Calculated properties

AlBN$_{2}$ (P3m1) by PBE => electron effective mass 0.50 mₑ